First-principles data

Task: estimate the ωB97M-V/SMD//B3LYP-D4 result for the aqueous reaction of water with the Al<sub>2</sub>O<sub>3</sub> model cluster AlF<sub>2</sub>(H<sub>2</sub>O)-OAl(OH)<sub>2</sub>(H<sub>2</sub>O) that breaks the Al–O bond (3 further explicit waters, in pure water, hydrolysis) (remark: this method missed its lab check; includes the metal's uptake of water; the metal may hold too few waters; forms with a further bridge, which can be much lower, were left out).
Answer: electronic energy of the reactant complex relative to the separated reactants -105.7 kJ/mol, electronic energy of the transition state relative to the separated reactants (Al-O breaks) -59.3 kJ/mol and electronic energy of the product complex relative to the separated reactants -68.8 kJ/mol

Task: estimate the ωB97M-V/SMD//B3LYP-D4 result for the Si–C cleavage reaction Si(OH)<sub>3</sub>–CH<sub>3</sub> + OH⁻ + N(CH<sub>3</sub>)<sub>4</sub>⁺ in water (cluster model of low-κ OSG) (3 further explicit waters, etchant at 1 mol/L, its parts already together, associative path) (remark: this method missed its lab check).
Answer: electronic energy of the reactant complex relative to the separated reactants -78.6 kJ/mol, electronic energy of the first transition state relative to the separated reactants (Si-O forms) -19.5 kJ/mol, electronic energy of the intermediate relative to the separated reactants (adduct) -44.7 kJ/mol, electronic energy of the second transition state relative to the separated reactants (Si-C breaks and H transfer) 47.6 kJ/mol and electronic energy of the product complex relative to the separated reactants -160.9 kJ/mol